When Sb adatom (single atom) on defect-free freestanding graphene is calculated with HSE06+rVV10 on r2SCAN+rVV10 geometries (remark: the same calculation in r2SCAN+rVV10 missed its lab check), the E_ads at the most favorable site, referenced to the isolated atom, positive for binding is 0.19 eV and the energy at the top of the pass-through barrier, relative to the atom far from the sheet is 11.75 eV. We ran RPBE on r2SCAN+rVV10 geometries on isolated Ag atom on free-standing monolayer 1H-MoS2 stretched biaxially by 6%, with two closest-spaced S vacancies on opposite faces (remark: the same calculation in r2SCAN+rVV10 missed its lab check) and found that its E_ads at the most favorable site, referenced to the isolated atom, positive for binding is 2.00 eV, its energy at the top of the pass-through barrier, relative to the atom far from the sheet is -0.36 eV, its energy change from an adatom on the pristine sheet to the most stable site is -1.65 eV and its saddle-point energy for permeation through the sheet, relative to an adatom on the pristine sheet is -0.01 eV. When one Mo atom on free-standing pristine monolayer 1H-MoS2, at 4% biaxial tension is calculated with rev-vdW-DF2 on r2SCAN+rVV10 geometries (remark: the same calculation in r2SCAN+rVV10 missed its lab check), the E_ads at the most favorable site, referenced to the isolated atom, positive for binding is 3.89 eV. We ran rev-vdW-DF2 on r2SCAN+rVV10 geometries on one Ag atom on defect-free freestanding single-layer 1T-PtS2 (remark: the same calculation in r2SCAN+rVV10 missed its lab check) and found that its E_ads at the most favorable site, referenced to the isolated atom, positive for binding is 1.12 eV. We ran RPBE on rev-vdW-DF2 geometries on one V atom on suspended single-layer 1H-TaS2 containing one Ta vacancy (remark: the same calculation in r2SCAN+rVV10 missed its lab check) and found that its E_ads at the most favorable site, referenced to the isolated atom, positive for binding is 9.75 eV and its energy change from an adatom on the pristine sheet to the most stable site is -5.12 eV. We ran HSE06+rVV10 on r2SCAN+rVV10 geometries on a single Li atom on unsupported pristine single-layer graphene at 4% equibiaxial tensile strain (remark: the same calculation in r2SCAN+rVV10 missed its lab check) and found that its E_ads at the most favorable site, referenced to the isolated atom, positive for binding is 1.69 eV and its energy at the top of the pass-through barrier, relative to the atom far from the sheet is 4.13 eV. When one Pt atom on free-standing pristine monolayer 1T-PtSe2 is calculated with rev-vdW-DF2 on r2SCAN+rVV10 geometries (remark: the same calculation in r2SCAN+rVV10 missed its lab check; a lower state that displaces an atom of the sheet isn't counted), the E_ads at the most favorable site, referenced to the isolated atom, positive for binding is 3.51 eV. We ran HSE06+rVV10 on r2SCAN+rVV10 geometries on one Cs atom on free-standing pristine monolayer GaS (remark: the same calculation in r2SCAN+rVV10 missed its lab check) and found that its E_ads at the most favorable site, referenced to the isolated atom, positive for binding is 1.45 eV and its energy at the top of the pass-through barrier, relative to the atom far from the sheet is 4.41 eV. We ran rev-vdW-DF2 on r2SCAN+rVV10 geometries on one In atom on free-standing monolayer 1H-MoS2 with one S vacancy in the upper face, at 4% biaxial tension (remark: the same calculation in r2SCAN+rVV10 missed its lab check) and found that its E_ads at the most favorable site, referenced to the isolated atom, positive for binding is 2.44 eV and its energy at the top of the pass-through barrier, relative to the atom far from the sheet is 2.02 eV. We ran RPBE on r2SCAN+rVV10 geometries on one In atom on free-standing monolayer h-BN with a six-atom hole (one ring) whose 6 rim atoms each carry one H (remark: the same calculation in r2SCAN+rVV10 missed its lab check) and found that its E_ads at the most favorable site, referenced to the isolated atom, positive for binding is 0.05 eV, its energy at the top of the pass-through barrier, relative to the atom far from the sheet is 1.38 eV, its energy change from an adatom on the pristine sheet to the most stable site is -0.16 eV and its saddle-point energy for permeation through the sheet, relative to an adatom on the pristine sheet is 1.28 eV. We ran r2SCAN+rVV10 on rev-vdW-DF2 geometries on Sb (single atom) / free-standing pristine 1L 1H-TaS2 (remark: this method missed its lab check; noisy, as this method makes the sheet falsely magnetic) and found that its E_ads at the most favorable site, referenced to the isolated atom, positive for binding is 1.81 eV and its energy at the top of the pass-through barrier, relative to the atom far from the sheet is 3.31 eV. When one aluminum atom on free-standing monolayer 1H-MoSe2 with oxygen in place of one selenium of the upper face is calculated with rev-vdW-DF2 on r2SCAN+rVV10 geometries (remark: the same calculation in r2SCAN+rVV10 missed its lab check), the E_ads at the most favorable site, referenced to the isolated atom, positive for binding is 2.20 eV, the energy at the top of the pass-through barrier, relative to the atom far from the sheet is 0.89 eV, the energy change from an adatom on the pristine sheet to the most stable site is -0.94 eV and the saddle-point energy for permeation through the sheet, relative to an adatom on the pristine sheet is 2.16 eV. We ran RPBE on r2SCAN+rVV10 geometries on isolated Al atom on substrate-free 1H-MoTe2 single layer with a through-thickness Te divacancy, one Te atom missing from each face at the same lateral site (remark: the same calculation in r2SCAN+rVV10 missed its lab check) and found that its E_ads at the most favorable site, referenced to the isolated atom, positive for binding is 2.66 eV and its energy change from an adatom on the pristine sheet to the most stable site is -1.73 eV. We ran PBEsol on rescaled r2SCAN geometries on the substitutional Mo-P pair (both on Cu sites) in cubic Cu (No. 225) (108-site supercell, 2.43 Å apart, on lattice sites 2.53 Å apart, sharing 4 host neighbours) (remark: the same calculation in r2SCAN missed its lab check on indium's pairs in Cu and Ag) and found that its binding energy (positive for attraction) is 0.434 eV. When one iron atom on an unsupported, defect-free monolayer of GaS is calculated with RPBE on r2SCAN+rVV10 geometries (remark: the same calculation in r2SCAN+rVV10 missed its lab check), the E_ads at the most favorable site, referenced to the isolated atom, positive for binding is 2.29 eV and the energy at the top of the pass-through barrier, relative to the atom far from the sheet is -0.28 eV. We ran RPBE on r2SCAN+rVV10 geometries on a single Ni atom on unsupported pristine single-layer graphene at 4% equibiaxial tensile strain (remark: the same calculation in r2SCAN+rVV10 missed its lab check) and found that its E_ads at the most favorable site, referenced to the isolated atom, positive for binding is 1.20 eV and its energy at the top of the pass-through barrier, relative to the atom far from the sheet is 4.27 eV. When the interstitial H-H pair in hexagonal Ru (No. 194) (96-site supercell, 2.71 Å apart, sharing 2 host neighbours, each H beside 6 Ru) is calculated with PBEsol on rescaled r2SCAN geometries (remark: not checked against measurements), the binding energy (positive for attraction) is -0.001 eV. When single Rh atom on freestanding monolayer 1H-MoS2 with a top-and-bottom S pair both substituted by O is calculated with r2SCAN+rVV10 (remark: this method missed its lab check; a site away from the opening is lower), the E_ads at the most favorable site, referenced to the isolated atom, positive for binding is 2.64 eV, the ΔE at the most stable site vs. bulk Rh is 3.15 eV and the energy change from an adatom on the pristine sheet to the most stable site is 0.34 eV. We ran r2SCAN+rVV10 on one Re atom on free-standing monolayer 1H-MoS2 with a 21.8° tilt boundary of pentagons and heptagons, with S-S bonds (remark: this method missed its lab check; a second code binds it more weakly) and found that its E_ads at the most favorable site, referenced to the isolated atom, positive for binding is 8.04 eV. We ran HSE06+rVV10 on r2SCAN+rVV10 geometries on one Hf atom on free-standing pristine monolayer 1H-WS2 (remark: the same calculation in r2SCAN+rVV10 missed its lab check; a lower state that displaces an atom of the sheet isn't counted) and found that its E_ads at the most favorable site, referenced to the isolated atom, positive for binding is 1.99 eV. We ran rev-vdW-DF2 on r2SCAN+rVV10 geometries on one Zn atom on suspended single-layer 1H-MoS2 with a vacancy cluster of one Mo plus three nearest-neighbour S atoms, cut from the top face (remark: the same calculation in r2SCAN+rVV10 missed its lab check) and found that its E_ads at the most favorable site, referenced to the isolated atom, positive for binding is 1.27 eV and its energy change from an adatom on the pristine sheet to the most stable site is -1.12 eV. When one Ag atom on free-standing monolayer 1H-WSe2 with a vacancy of one W and all its six Se neighbours is calculated with RPBE on r2SCAN+rVV10 geometries (remark: the same calculation in r2SCAN+rVV10 missed its lab check; the empty opening is metastable), the E_ads at the most favorable site, referenced to the isolated atom, positive for binding is 3.33 eV and the energy change from an adatom on the pristine sheet to the most stable site is -3.26 eV. When one Fe adatom on unsupported graphene with a divacancy whose 4 edge carbons are replaced in alternation by N and O is calculated with r2SCAN+rVV10 (remark: this method missed its lab check), the E_ads at the most favorable site, referenced to the isolated atom, positive for binding is 3.89 eV, the ΔE at the most stable site vs. bulk Fe is 0.99 eV and the energy change from an adatom on the pristine sheet to the most stable site is -3.23 eV. When one K atom on free-standing monolayer 1H-WSe2 with one W vacancy is calculated with rev-vdW-DF2 on r2SCAN+rVV10 geometries (remark: the same calculation in r2SCAN+rVV10 missed its lab check), the E_ads at the most favorable site, referenced to the isolated atom, positive for binding is 2.55 eV, the energy at the top of the pass-through barrier, relative to the atom far from the sheet is 0.13 eV, the energy change from an adatom on the pristine sheet to the most stable site is -1.65 eV and the saddle-point energy for permeation through the sheet, relative to an adatom on the pristine sheet is 1.02 eV. We ran rev-vdW-DF2 on r2SCAN+rVV10 geometries on one Bi atom on a substrate-free 1T-ZrS2 single layer with an isolated S vacancy in the upper atomic plane of S (remark: the same calculation in r2SCAN+rVV10 missed its lab check; may not be converged) and found that its E_ads at the most favorable site, referenced to the isolated atom, positive for binding is 2.63 eV, its energy at the top of the pass-through barrier, relative to the atom far from the sheet is 0.84 eV, its energy change from an adatom on the pristine sheet to the most stable site is -1.60 eV and its saddle-point energy for permeation through the sheet, relative to an adatom on the pristine sheet is 1.86 eV. We ran RPBE on r2SCAN+rVV10 geometries on a single Nb atom on free-standing graphene with an N-doped divacancy (4 rim C atoms replaced by N) (remark: the same calculation in r2SCAN+rVV10 missed its lab check) and found that its E_ads at the most favorable site, referenced to the isolated atom, positive for binding is 7.00 eV, its energy at the top of the pass-through barrier, relative to the atom far from the sheet is -6.08 eV, its energy change from an adatom on the pristine sheet to the most stable site is -6.27 eV and its saddle-point energy for permeation through the sheet, relative to an adatom on the pristine sheet is -5.35 eV. We ran HSE06+rVV10 on r2SCAN+rVV10 geometries on single Ca atom on S-deficient freestanding monolayer 1H-WS2, one S atom removed from the top surface (remark: the same calculation in r2SCAN+rVV10 missed its lab check) and found that its E_ads at the most favorable site, referenced to the isolated atom, positive for binding is 3.51 eV, its energy at the top of the pass-through barrier, relative to the atom far from the sheet is 5.20 eV, its energy change from an adatom on the pristine sheet to the most stable site is -2.55 eV and its saddle-point energy for permeation through the sheet, relative to an adatom on the pristine sheet is 6.16 eV. When Na adatom on a free-standing GaSe monolayer containing a single top-layer Se vacancy is calculated with HSE06+rVV10 on r2SCAN+rVV10 geometries (remark: the same calculation in r2SCAN+rVV10 missed its lab check), the E_ads at the most favorable site, referenced to the isolated atom, positive for binding is 1.76 eV, the energy at the top of the pass-through barrier, relative to the atom far from the sheet is 1.30 eV, the energy change from an adatom on the pristine sheet to the most stable site is -1.15 eV and the saddle-point energy for permeation through the sheet, relative to an adatom on the pristine sheet is 1.91 eV. We ran RPBE on r2SCAN+rVV10 geometries on one Mn atom on free-standing pristine monolayer 1H-MoSe2 (remark: the same calculation in r2SCAN+rVV10 missed its lab check) and found that its E_ads at the most favorable site, referenced to the isolated atom, positive for binding is 0.17 eV and its energy at the top of the pass-through barrier, relative to the atom far from the sheet is 0.34 eV. We ran RPBE on r2SCAN+rVV10 geometries on Zn/1H-MoSe2 free-standing monolayer with a four-Se vacancy cluster made of two adjacent empty columns (one Zn atom) (remark: the same calculation in r2SCAN+rVV10 missed its lab check) and found that its E_ads at the most favorable site, referenced to the isolated atom, positive for binding is 0.72 eV, its energy at the top of the pass-through barrier, relative to the atom far from the sheet is -0.07 eV, its energy change from an adatom on the pristine sheet to the most stable site is -0.86 eV and its saddle-point energy for permeation through the sheet, relative to an adatom on the pristine sheet is -0.21 eV. We ran r2SCAN+rVV10 on one Sb atom on a substrate-free 1T-TiS2 single layer with an isolated S vacancy in the upper atomic plane of S (remark: this method missed its lab check) and found that its E_ads at the most favorable site, referenced to the isolated atom, positive for binding is 2.22 eV, its energy at the top of the pass-through barrier, relative to the atom far from the sheet is 0.87 eV, its ΔE at the most stable site vs. bulk Sb is 0.57 eV, its energy at the through-sheet saddle point with respect to bulk antimony is 3.66 eV, its energy change from an adatom on the pristine sheet to the most stable site is -0.69 eV and its saddle-point energy for permeation through the sheet, relative to an adatom on the pristine sheet is 2.40 eV. When single Li atom on Se-deficient freestanding monolayer 1T-HfSe2, with a closest pair of Se atoms removed from the top and bottom surfaces is calculated with HSE06+rVV10 on r2SCAN+rVV10 geometries (remark: the same calculation in r2SCAN+rVV10 missed its lab check; the empty opening is metastable), the E_ads at the most favorable site, referenced to the isolated atom, positive for binding is 2.44 eV, the energy at the top of the pass-through barrier, relative to the atom far from the sheet is -1.09 eV, the energy change from an adatom on the pristine sheet to the most stable site is 0.19 eV and the saddle-point energy for permeation through the sheet, relative to an adatom on the pristine sheet is 1.54 eV.